Calculated properties

Formula & Symmetry & System & Functional & Result \\
\hline
monoclinic Fe2K6O5 & Cm & -0.8% axial strain in the [001] direction & DFT-PBEsol & maximum site-projected spin moment 3.176 μ_B; elastic strain energy 0.138 meV atom⁻¹; uniaxial stress (tension positive) -0.279 GPa \\
tetragonal Cu2AgScF8 & I-4 & under biaxial strain of +2.4% in the (001) plane & DFT-PBEsol & maximum site-projected spin moment 0.668 μ_B; elastic strain energy 7.161 meV atom⁻¹; mean in-plane stress (negative in compression) 3.921 GPa \\
Ba2CuGe2O7 & P-421m & - & DFT-PBEsol & maximum site-projected spin moment 0.604 μ_B \\
trigonal CoTaBaO6 & P312 & uud state & DFT-PBEsol & maximum site-projected spin moment 1.226 μ_B; energy relative to the state initialized with parallel spins 64.34 meV per Co atom; density of states N(E) averaged over approximately E_F ± 0.4 eV 0.472 states/eV per atom; degree of spin polarisation around E_F -25.12 % \\